DFT results

r2SCAN+U predicts that monoclinic CoFe3O6 (space group Cm) has a ρ of 4.89 g cm⁻³.
r2SCAN+U gives monoclinic FeO6RuSr2 (space group P2_1/c) a ρ of 5.89 g cm⁻³ and a formation energy with respect to competing phases of -59 meV/atom.
r2SCAN meta-GGA predicts that tetragonal BaC4CdCu2N4 (space group P4/mmm) has a ρ of 3.35 g cm⁻³, a formation energy with respect to competing phases of 274 meV/atom, an energy of cohesion of 5.09 eV atom⁻¹ and a N(EF) of 0.04 per eV per atom.
r2SCAN meta-GGA predicts that monoclinic lanthanum orthoantimonate (LaSbO4) (space group P2/c) has a ρ of 6.37 g cm⁻³ and an energy of cohesion of 5.51 eV atom⁻¹.
r2SCAN meta-GGA predicts that monoclinic Ge2IrU2 (space group C2/m) has a ρ of 12.78 g cm⁻³, a formation energy with respect to competing phases of 7 meV/atom, an energy of cohesion of 5.76 eV atom⁻¹ and a N(EF) of 0.76 per eV per atom.
As measured, PSe3Sn (P21/c) has a density of 5.056 g/cm³ (single crystal, calculated from X-ray cell). DFT (PBE) gives monoclinic PSe3Sn (space group P2_1/c) a ρ of 4.71 g cm⁻³, a formation energy with respect to competing phases of -10 meV/atom and an energy of cohesion of 3.16 eV atom⁻¹.
r2SCAN meta-GGA predicts that rhombohedral Fe5La2Ni12 (space group R-3m) has a ρ of 8.30 g cm⁻³, a formation energy with respect to competing phases of 31 meV/atom, an energy of cohesion of 4.73 eV atom⁻¹ and a N(EF) of 0.71 per eV per atom.
r2SCAN meta-GGA predicts that rhombohedral Mo6PaS8 (space group R-3) has a ρ of 6.50 g cm⁻³, a formation energy with respect to competing phases of -49 meV/atom and an energy of cohesion of 5.25 eV atom⁻¹.